First-principles data

With r2SCAN, we obtain for rhombohedral In₂Ta₂NbSe₆ [R32] a density of states at the Fermi level with spin-orbit coupling of 0.29 per eV per atom.
With r2SCAN+rVV10, we obtain for monoclinic Cs₂MnNp₂S₆ [C2/m] an energy offset ΔE to the next same-spin valence band of 0.07 eV.
With r2SCAN+rVV10, we obtain for monoclinic ZnSn₂Se₄ [C2] an electron effective mass along [100] of 0.18 m_e, an electron effective mass along [010] of 0.32 m_e and an effective electron mass along c* of 0.38 m_e.
With r2SCAN, we obtain for tetragonal Ca₆AuIn₂ [P4₂/mnm] a CIELAB lightness of 85, a CIE a* of 1, a CIELAB b* of 3 and a C* value in CIELAB color space of 3.
With r2SCAN+rVV10, we obtain for triclinic C₁₈H₁₅BrF₃NO [P1] an effective hole mass along a direction tilted 15° from the normal to the b–c plane of 2.8 m_e and a hole effective mass at 15° from the c axis of 6.1 m_e.
Calculations on ScMgRuPd [P4mm] with r2SCAN yield a distance between the nearest scandium and ruthenium atoms of 2.70 Å, a distance between the nearest magnesium and ruthenium atoms of 2.74 Å and a distance between the nearest magnesium and palladium atoms of 2.75 Å.
With r2SCAN+rVV10, we obtain for monoclinic K₂MgBr₆ [C2/m] a real dielectric function ε1(633 nm) of -0.29 and an ε2 at 633 nm of 0.32.
With r2SCAN, we obtain for orthorhombic Ba₃InAlSn₂ [Imm2] a reflectivity for light of wavelength 450 nm of 45 %, a reflectivity for light of wavelength 550 nm of 45 %, a reflectivity for light of wavelength 633 nm of 42 % and a reflectivity for light of wavelength 650 nm of 42 %.
Calculations on trigonal KCoZnH₆ [P312] with r2SCAN yield a m* of holes parallel to the (001) plane of 4.5 m_e and a hole effective mass along c of 19 m_e.
With r2SCAN, we obtain for Hf2Ni3P3 [Pnma] a shear modulus of 97.1 GPa, an elastic modulus of 249 GPa, a Poisson's ratio σ of 0.28, a density of 9.53 g cm⁻³, a K of 190 GPa and a universal anisotropy index A^U of 0.14.
Calculations on tetragonal LaMg₄Ag₂ [P4₂/mnm] with r2SCAN yield a distance between the nearest magnesium and silver atoms of 2.76 Å and a distance between the nearest lanthanum and silver atoms of 3.27 Å.
With r2SCAN, we obtain for monoclinic Mn₂As [Pm] a ⟨q_Bader⟩(Mn) of 0.66 e and a ⟨q_Bader⟩(As) of -1.31 e.
Calculations on Sc2Fe3Ga4 [Fmmm] with r2SCAN yield a ⟨q_Bader⟩(Sc) of 1.49 e, a ⟨q_Bader⟩(Fe) of -0.41 e and a ⟨q_Bader⟩(Ga) of -0.44 e.
With r2SCAN, we obtain for orthorhombic La₃PdCu₃ [Imm2] an average QTAIM atomic volume of La of 25.5 Å3, an average QTAIM atomic volume of Pd of 23.9 Å3 and an average QTAIM atomic volume of Cu of 22.0 Å3.
Calculations on orthorhombic CaPtZn₂ [Pnma] with r2SCAN yield a main component Vzz of the EFG tensor at Ca of -2.66 ×10²¹ V/m², an EFG asymmetry (Ca) of 0.97, an absolute value of eQV_zz/h at the calcium nucleus of 2.62 MHz, a highest pure quadrupole resonance frequency of calcium of 0.505 MHz, a main component Vzz of the EFG tensor at Zn of 9.48 ×10²¹ V/m² and an EFG asymmetry (Zn) of 0.55.
With r2SCAN, we obtain for orthorhombic Y₅PtAu₂ [Pbam] an average QTAIM atomic volume of Y of 17.5 Å3, an average QTAIM atomic volume of Pt of 39.8 Å3 and an average QTAIM atomic volume of Au of 38.0 Å3.
With r2SCAN+rVV10 shifted to the HSE06 gap, we obtain for SbPoBr [P3m1] a n(0) of 3.74, an optical permittivity ε_opt of 14.0, an index of refraction at 589 nm of 4.79, a birefringence in the long-wavelength limit of 0.273, a birefringence Δn at 589 nm of 0.883 and a direct absorption onset at α = 1 μm⁻¹ of 1.12 eV.
Calculations on monoclinic K₂TlAs [P2₁/m] with HSE06 yield a calculated smallest valence-to-conduction band separation at the same k-point of 0.94 eV, a calculated SOC-corrected band gap of 0.91 eV and a calculated lowest direct energy gap with spin–orbit effects of 0.94 eV.
Calculations on tetragonal Mg₂CrF₆ [P4₂/mnm] with r2SCAN+U yield a formation energy from the elements of -3.44 eV per atom.
With r2SCAN, we obtain for Fe3Ni4 [Immm] a Fe 3d PDOS per atom integrated over occupied states of 6.7, an EF-referenced center of mass of the occupied Fe 3d partial DOS of -3.17 eV, a Ni 3d PDOS per atom integrated over occupied states of 8.8 and an EF-referenced center of mass of the occupied Ni 3d partial DOS of -2.36 eV.
Calculations on cubic HfNiIrGa [F-43m] with r2SCAN yield an average QTAIM atomic volume of Hf of 12.1 Å3, an average QTAIM atomic volume of Ni of 13.1 Å3, an average QTAIM atomic volume of Ir of 21.6 Å3 and an average QTAIM atomic volume of Ga of 12.7 Å3.
With r2SCAN, we obtain for rhombohedral Eu₃MoO₆ [R-3] a cell volume per atom of 15.1 Å^3/atom.
With r2SCAN+rVV10, we obtain for K2Tl2Te2S [C2/m] a N(EF) of 0.034 per eV per atom.
With r2SCAN, we obtain for hexagonal Co₂Pd₆Cu [P-6m2] a reflectivity for light of wavelength 450 nm of 62 %, a reflectivity for light of wavelength 550 nm of 64 %, a reflectivity for light of wavelength 633 nm of 66 % and a reflectivity for light of wavelength 650 nm of 67 %.